{"formula": "HgS", "sg": "P63mc", "case": "As substituting for S (site 1 of 3), 1 in 18", "xc": "r2SCAN+rVV10", "remark": "doubtful: the moment doesn't fit the electron count, so bands are partly filled on this k-mesh", "total magnetic moment per cell [μB]": 0.555, "largest atomic spin magnetic moment [μB]": 0.081}
{"formula": "SnGeSi22", "sg": "P1", "xc": "RPBE", "effective mass of electrons [m0]": 0.29}
{"formula": "GeSi₂C₂Sn", "sg": "P3m1, No. 156", "case": "(112̄0) surface, 3.5 Å film", "xc": "PET-OMat-S (machine-learned potential)", "E_surf [J/m2]": 0.67}
{"formula": "PbBrI", "sg": "P3m1", "xc": "HSE06@PBE", "calculated bandgap [eV]": 3.08}
{"formula": "PbGe₃Te₄", "sg": "Cm, No. 8", "xc": "PBEsol", "volume per atom [Å^3/atom]": 27.7}
{"formula": "Si₆GeC₅", "sg": "Cm, No. 8", "xc": "PET-OMat-S (machine-learned potential)", "ΔE_mix vs. Imm2 SiGe and Imm2 SiC [meV/atom]": 87.46}
{"formula": "yttrium niobate", "sg": "P2₁, No. 4", "case": "(1 0 0) surface, 5.1 Å film", "xc": "vdW-DF-C09", "remark": "doubtful: it includes the strain energy of another functional's geometry", "E_surf [J/m2]": 1.32}
{"formula": "TiZrS₄", "sg": "P3̄m1, No. 164", "case": "Nb-on-Zr substitution (NbZr), 1 in 4", "xc": "r2SCAN+rVV10", "remark": "doubtful", "total magnetic moment per cell [μB]": 0.125, "largest atomic spin magnetic moment [μB]": 0.050}
{"formula": "PbSb₂Te₄", "sg": "R3̄m, No. 166", "case": "Cl-on-Te substitution (ClTe) (3-fold site), 1 in 16", "xc": "rev-vdW-DF2", "substitution energy E_sub [eV]": -0.32}
{"formula": "GeIn₂Te₄", "case": "As-on-Te substitution (AsTe) (3-fold site) in a sheet, 1 in 16", "xc": "WC", "mean density of states in a window of roughly ±0.4 eV centred on EF [states/eV per atom]": 0.308}
{"formula": "rock-salt InN", "sg": "Fm-3m", "case": "neutral In interstitial, 32-atom cell", "xc": "PBEsol", "remark": "doubtful", "mean density of states in a window of roughly ±0.4 eV centred on EF [states/eV per atom]": 0.162}
{"formula": "In₃PAs₂", "sg": "P3m1, No. 156", "case": "(112̄0) surface, 6.5 Å film", "xc": "PBE+D3(BJ)", "ionization energy [eV]": 4.94}
{"formula": "InCuAuCo", "sg": "F4̄3m, No. 216", "case": "(1 1 0) surface, 4.3 Å film", "xc": "PW91", "remark": "doubtful", "total magnetic moment per atom [μB per atom]": 0.32}
{"formula": "NbRb₃O₈", "sg": "I4̄2m, No. 121", "case": "F-on-O substitution (FO) (site 1 of 2), 1 in 16", "xc": "HSE06@PBE", "calculated largest eigenvalue gap in the neighborhood of the Fermi level [eV]": 3.087, "calculated gap between the highest occupied and lowest unoccupied levels [eV]": 1.916, "total magnetic moment per cell [μB]": 1, "largest atomic spin magnetic moment [μB]": 0.210}
{"formula": "AlCuAg", "sg": "Imm2, No. 44", "case": "(0 1 0) surface, 4.8 Å film", "xc": "PET-OMat-S (machine-learned potential)", "E_surf [J/m2]": 1.23}
{"formula": "CaMgS2", "sg": "R-3m", "case": "(10-10) surface, 5.6 Å film", "xc": "HSEsol", "electron affinity χ [eV]": 2.31}
{"formula": "In3AlP4", "sg": "P3m1", "case": "(11-20) surface, 6.1 Å film", "xc": "HSE06@PBE", "electron affinity χ [eV]": 4.09}
{"formula": "cuprite cuprous oxide", "case": "(1 1 1) surface, 9.8 Å film", "xc": "PBEsol", "calculated min. direct gap [eV]": 0.551, "experiment": "bulk Cu2O (cuprite, Pn-3m): band gap = 2.1 eV"}
{"formula": "AlScN₂", "sg": "R3̄m, No. 166", "case": "O-on-N substitution (ON), 1 in 14", "xc": "PBE", "length of lattice vector a [Å]": 3.047, "unit-cell edge length c [Å]": 14.87, "average bond length at the dopant site (6 nearest neighbors) [Å]": 2.211, "atomic volume change ΔΩ/Ω0 [%]": -0.323}
{"formula": "NiCoTi₂Si₂", "sg": "Pmn2₁, No. 31", "xc": "PBE", "mean density of states in a window of roughly ±0.4 eV centred on EF [states/eV per atom]": 0.709}
{"formula": "B1 lead telluride", "case": "(0 0 1) surface, 9.7 Å film", "xc": "r2SCAN", "ionization energy [eV]": 4.57, "experiment": "PbTe (Fm-3m): ionisation energy = 5 eV (sum of gap and electron affinity)"}
{"formula": "Al₂In₅P₇", "sg": "R3m, No. 160", "case": "neutral O at an interstitial site (Oᵢ), 42-atom cell", "xc": "r2SCAN+D3(BJ)-ATM", "calculated largest eigenvalue gap in the neighborhood of the Fermi level [eV]": 1.575, "calculated gap between the highest occupied and lowest unoccupied levels [eV]": 1.575}
{"formula": "Sn₄VS₅Se₅", "sg": "Cm, No. 8", "case": "Cl-on-S substitution (Cl_S) (site 5 of 5), 20% Cl", "xc": "PBE+D3(BJ)", "length of lattice vector a [Å]": 22.81, "b-axis lattice constant [Å]": 3.712, "unit-cell edge length c [Å]": 8.754, "average bond length at the dopant site (3 nearest neighbors) [Å]": 2.681, "atomic volume change ΔΩ/Ω0 [%]": 2.618}
{"formula": "CdSrSi₃", "sg": "I4mm, No. 107", "case": "(1 0 0) surface, 4.6 Å film", "xc": "PBE", "remark": "doubtful", "mean density of states in a window of roughly ±0.2 eV centred on EF [states/eV per atom]": 0.389}
{"formula": "NbMo2", "sg": "Fmmm", "case": "(100) surface, 7.9 Å film", "xc": "RPBE", "work function [eV]": 3.22}
{"formula": "SnSi₄Ge₅", "sg": "Cm, No. 8", "case": "Bi-on-Si substitution (BiSi) (site 4 of 4), 1 in 12", "xc": "r2SCAN", "length of lattice vector a [Å]": 13.40, "b-axis lattice constant [Å]": 4.040, "unit-cell edge length c [Å]": 9.875, "average bond length at the dopant site (4 nearest neighbors) [Å]": 2.736, "atomic volume change ΔΩ/Ω0 [%]": 2.834}
{"formula": "TiSi₂O₆", "sg": "C2, No. 5", "xc": "HSE06+D3(BJ)-ATM", "calculated largest eigenvalue gap in the neighborhood of the Fermi level [eV]": 6.126, "calculated gap between the highest occupied and lowest unoccupied levels [eV]": 6.126}
{"formula": "4H-SiC", "sg": "P63mc", "case": "(10-10) surface, 8.0 Å film, hydrogen-capped", "xc": "BLYP", "electron affinity χ [eV]": 1.84}
{"formula": "SnMg₂SiO₆", "sg": "R3, No. 146", "xc": "RPBE", "remark": "doubtful: it includes the strain energy of another functional's geometry", "E_f [eV/atom]": -2.13}
{"formula": "Al₂RuBiO₆", "sg": "R3, No. 146", "xc": "vdW-DF-cx", "remark": "doubtful", "mean density of states in a window of roughly ±0.4 eV centred on EF [states/eV per atom]": 0.363, "spin polarisation near the Fermi level [%]": -68.59}
{"formula": "GeTiO₃", "case": "Li-on-Ge substitution (LiGe) in a sheet, 1 in 6", "xc": "MACE-MPA-0 (machine-learned potential)", "substitution energy E_sub [eV]": -1.37}
{"formula": "IrRh2Al3", "sg": "Cmmm", "case": "neutral Al-on-Ir antisite, 24-atom cell", "xc": "LDA", "mean outward relaxation of the nearest neighbours around the defect [Å]": 0.072, "maximum host-atom displacement [Å]": 0.093}